{"compound": "triclinic K2CdFeCl6", "space_group": "No. 2", "method": "r2SCAN+U+rVV10", "net spin moment [μ_B/atom]": 0.0}